Relaxed structures from a DFT study of NH2 adsorbed on bare anatase TiO2(001)

They can include metastable forms and reference structures, such as a clean host or a free molecule. Learned potentials proposed many of the starting structures, and made any amorphous part.

A slab (H2NO72Ti36, net moment 1 μB), relaxed in r2SCAN+rVV10 with the first 54 atoms held:
111
Lattice="11.3252 0 0 0 11.3252 0 0 0 25" pbc="T T F"
O 3.769 2.027 5
O 7.544 2.027 5
O 11.319 2.027 5
O 3.769 5.802 5
O 7.544 5.802 5
O 11.319 5.802 5
O 3.769 9.577 5
O 7.544 9.577 5
O 11.319 9.577 5
Ti 3.769 3.681 5.552
Ti 7.544 3.681 5.552
Ti 11.319 3.681 5.552
Ti 3.769 7.456 5.552
Ti 7.544 7.456 5.552
Ti 11.319 7.456 5.552
Ti 3.769 11.231 5.552
Ti 7.544 11.231 5.552
Ti 11.319 11.231 5.552
O 1.882 0.134 5.915
O 5.657 0.134 5.915
O 9.432 0.134 5.915
O 1.882 3.909 5.915
O 5.657 3.909 5.915
O 9.432 3.909 5.915
O 1.882 7.684 5.915
O 5.657 7.684 5.915
O 9.432 7.684 5.915
O 3.769 3.637 7.476
O 7.544 3.637 7.476
O 11.319 3.637 7.476
O 3.769 7.412 7.476
O 7.544 7.412 7.476
O 11.319 7.412 7.476
O 3.769 11.187 7.476
O 7.544 11.187 7.476
O 11.319 11.187 7.476
Ti 1.881 3.761 7.87
Ti 5.657 3.761 7.87
Ti 9.432 3.761 7.87
Ti 1.881 7.536 7.87
Ti 5.657 7.536 7.87
Ti 9.432 7.536 7.87
Ti 1.881 11.311 7.87
Ti 5.657 11.311 7.87
Ti 9.432 11.311 7.87
O 1.881 1.839 8.29
O 5.657 1.839 8.29
O 9.432 1.839 8.29
O 1.881 5.614 8.29
O 5.657 5.614 8.29
O 9.432 5.614 8.29
O 1.881 9.389 8.29
O 5.657 9.389 8.29
O 9.432 9.389 8.29
O 9.396 11.276 9.85
O 1.827 3.721 9.87
O 5.656 3.72 9.855
O 9.486 3.721 9.87
O 1.884 7.507 9.851
O 5.657 7.498 9.861
O 9.428 7.507 9.851
O 1.916 11.276 9.85
O 5.656 11.286 9.858
Ti 1.86 1.869 10.265
Ti 5.656 1.877 10.283
Ti 9.453 1.869 10.265
Ti 1.832 5.644 10.298
Ti 5.657 5.646 10.285
Ti 9.481 5.644 10.298
Ti 1.9 9.41 10.258
Ti 5.656 9.425 10.27
Ti 9.413 9.41 10.258
O 11.319 9.336 10.646
O 11.319 1.65 10.654
O 3.75 1.781 10.685
O 7.562 1.781 10.685
O 3.767 5.496 10.675
O 7.546 5.495 10.675
O 11.319 5.603 10.698
O 3.779 9.295 10.663
O 7.534 9.295 10.663
O 5.656 2.023 12.238
O 5.656 5.785 12.247
O 1.894 5.887 12.222
O 9.419 5.887 12.222
O 1.888 9.57 12.205
O 5.656 9.613 12.228
O 9.424 9.57 12.205
O 1.816 1.986 12.263
O 9.496 1.985 12.262
Ti 11.319 1.54 12.618
Ti 3.759 1.821 12.596
Ti 7.553 1.82 12.595
Ti 3.754 5.568 12.579
Ti 7.559 5.568 12.579
Ti 3.777 9.36 12.591
Ti 7.536 9.36 12.591
Ti 11.319 9.456 12.555
Ti 11.319 6.072 12.76
O 3.72 3.899 13.136
O 7.593 3.899 13.137
O 3.789 7.716 13.141
O 7.524 7.716 13.141
O 3.753 0.171 13.159
O 7.56 0.171 13.158
O 11.319 7.868 13.345
O 11.319 11.238 13.257
O 11.32 5.013 14.056
N 11.309 2.749 14.31
H 0.805 3.071 14.813
H 10.481 3.078 14.795

A slab (H2NO72Ti36, net moment 1 μB), relaxed in r2SCAN+rVV10 with the first 54 atoms held:
111
Lattice="11.3252 0 0 0 11.3252 0 0 0 25" pbc="T T F"
O 3.769 2.027 5
O 7.544 2.027 5
O 11.319 2.027 5
O 3.769 5.802 5
O 7.544 5.802 5
O 11.319 5.802 5
O 3.769 9.577 5
O 7.544 9.577 5
O 11.319 9.577 5
Ti 3.769 3.681 5.552
Ti 7.544 3.681 5.552
Ti 11.319 3.681 5.552
Ti 3.769 7.456 5.552
Ti 7.544 7.456 5.552
Ti 11.319 7.456 5.552
Ti 3.769 11.231 5.552
Ti 7.544 11.231 5.552
Ti 11.319 11.231 5.552
O 1.882 0.134 5.915
O 5.657 0.134 5.915
O 9.432 0.134 5.915
O 1.882 3.909 5.915
O 5.657 3.909 5.915
O 9.432 3.909 5.915
O 1.882 7.684 5.915
O 5.657 7.684 5.915
O 9.432 7.684 5.915
O 3.769 3.637 7.476
O 7.544 3.637 7.476
O 11.319 3.637 7.476
O 3.769 7.412 7.476
O 7.544 7.412 7.476
O 11.319 7.412 7.476
O 3.769 11.187 7.476
O 7.544 11.187 7.476
O 11.319 11.187 7.476
Ti 1.881 3.761 7.87
Ti 5.657 3.761 7.87
Ti 9.432 3.761 7.87
Ti 1.881 7.536 7.87
Ti 5.657 7.536 7.87
Ti 9.432 7.536 7.87
Ti 1.881 11.311 7.87
Ti 5.657 11.311 7.87
Ti 9.432 11.311 7.87
O 1.881 1.839 8.29
O 5.657 1.839 8.29
O 9.432 1.839 8.29
O 1.881 5.614 8.29
O 5.657 5.614 8.29
O 9.432 5.614 8.29
O 1.881 9.389 8.29
O 5.657 9.389 8.29
O 9.432 9.389 8.29
O 1.925 11.276 9.848
O 9.388 11.276 9.848
O 1.82 3.72 9.871
O 5.656 3.72 9.857
O 9.493 3.72 9.871
O 1.888 7.507 9.851
O 5.656 7.498 9.861
O 9.425 7.507 9.851
O 5.656 11.289 9.859
Ti 1.858 1.87 10.262
Ti 5.656 1.878 10.288
Ti 9.455 1.87 10.262
Ti 1.827 5.645 10.301
Ti 5.656 5.647 10.288
Ti 9.486 5.645 10.301
Ti 1.903 9.409 10.254
Ti 5.656 9.425 10.269
Ti 9.41 9.409 10.255
O 11.319 1.626 10.645
O 11.319 9.335 10.634
O 3.747 1.787 10.692
O 7.567 1.787 10.692
O 3.765 5.496 10.677
O 7.547 5.496 10.677
O 11.319 5.608 10.693
O 3.781 9.294 10.661
O 7.531 9.294 10.661
O 5.657 2.015 12.24
O 5.656 5.79 12.249
O 1.889 5.887 12.227
O 9.423 5.888 12.227
O 1.889 9.571 12.198
O 5.656 9.62 12.228
O 9.424 9.57 12.198
O 1.803 1.985 12.269
O 9.51 1.986 12.269
Ti 11.319 9.451 12.543
Ti 11.319 1.487 12.61
Ti 3.757 1.826 12.601
Ti 7.557 1.826 12.601
Ti 3.752 5.567 12.579
Ti 7.561 5.568 12.579
Ti 3.777 9.364 12.591
Ti 7.536 9.364 12.591
Ti 11.319 6.105 12.783
O 3.724 3.896 13.128
O 7.589 3.896 13.127
O 3.789 7.722 13.14
O 7.524 7.723 13.141
O 3.747 0.175 13.163
O 7.567 0.175 13.162
O 11.318 11.205 13.276
O 11.319 7.892 13.366
O 11.317 5.111 14.116
N 0.006 2.573 14.39
H 11.315 3.653 14.398
H 0.048 2.163 15.322

A slab (H2NO72Ti36, net moment 1 μB), relaxed in r2SCAN+rVV10 with the first 54 atoms held:
111
Lattice="11.3252 0 0 0 11.3252 0 0 0 25" pbc="T T F"
O 3.769 2.027 5
O 7.544 2.027 5
O 11.319 2.027 5
O 3.769 5.802 5
O 7.544 5.802 5
O 11.319 5.802 5
O 3.769 9.577 5
O 7.544 9.577 5
O 11.319 9.577 5
Ti 3.769 3.681 5.552
Ti 7.544 3.681 5.552
Ti 11.319 3.681 5.552
Ti 3.769 7.456 5.552
Ti 7.544 7.456 5.552
Ti 11.319 7.456 5.552
Ti 3.769 11.231 5.552
Ti 7.544 11.231 5.552
Ti 11.319 11.231 5.552
O 1.882 0.134 5.915
O 5.657 0.134 5.915
O 9.432 0.134 5.915
O 1.882 3.909 5.915
O 5.657 3.909 5.915
O 9.432 3.909 5.915
O 1.882 7.684 5.915
O 5.657 7.684 5.915
O 9.432 7.684 5.915
O 3.769 3.637 7.476
O 7.544 3.637 7.476
O 11.319 3.637 7.476
O 3.769 7.412 7.476
O 7.544 7.412 7.476
O 11.319 7.412 7.476
O 3.769 11.187 7.476
O 7.544 11.187 7.476
O 11.319 11.187 7.476
Ti 1.881 3.761 7.87
Ti 5.657 3.761 7.87
Ti 9.432 3.761 7.87
Ti 1.881 7.536 7.87
Ti 5.657 7.536 7.87
Ti 9.432 7.536 7.87
Ti 1.881 11.311 7.87
Ti 5.657 11.311 7.87
Ti 9.432 11.311 7.87
O 1.881 1.839 8.29
O 5.657 1.839 8.29
O 9.432 1.839 8.29
O 1.881 5.614 8.29
O 5.657 5.614 8.29
O 9.432 5.614 8.29
O 1.881 9.389 8.29
O 5.657 9.389 8.29
O 9.432 9.389 8.29
O 9.407 7.518 9.848
O 1.809 3.729 9.872
O 5.656 3.73 9.86
O 9.494 3.74 9.877
O 1.899 7.505 9.865
O 5.639 7.499 9.86
O 1.92 11.275 9.853
O 5.671 11.282 9.864
O 9.409 11.282 9.861
Ti 1.863 5.605 10.246
Ti 9.406 5.633 10.244
Ti 1.911 9.39 10.245
Ti 9.408 9.4 10.245
Ti 1.891 1.828 10.264
Ti 9.466 1.849 10.26
Ti 5.673 1.855 10.268
Ti 5.635 5.624 10.265
Ti 5.654 9.402 10.257
O 0.003 1.713 10.691
O 3.788 1.789 10.678
O 7.575 1.785 10.687
O 3.729 5.531 10.697
O 7.53 5.558 10.668
O 11.308 5.754 10.667
O 3.778 9.319 10.674
O 7.535 9.312 10.676
O 11.32 9.404 10.653
O 1.885 1.861 12.234
O 5.632 5.734 12.249
O 9.432 5.842 12.23
O 1.883 9.504 12.229
O 9.433 9.475 12.232
O 5.689 1.991 12.262
O 9.486 1.993 12.276
O 1.803 5.631 12.314
O 5.658 9.511 12.252
Ti 11.302 6.035 12.543
Ti 11.322 9.482 12.528
Ti 0.024 1.599 12.632
Ti 3.788 1.745 12.592
Ti 7.567 1.754 12.584
Ti 3.745 5.51 12.601
Ti 7.515 5.623 12.585
Ti 3.775 9.299 12.591
Ti 7.534 9.316 12.584
O 3.798 0.08 13.137
O 7.576 0.085 13.104
O 3.758 3.844 13.14
O 3.738 7.626 13.126
O 7.65 3.974 13.19
O 7.53 7.645 13.161
O 0.014 7.696 13.192
O 11.312 11.221 13.231
H 9.779 4.024 13.499
N 10.736 4.237 13.828
O 0.111 3.017 13.889
H 10.632 4.522 14.804
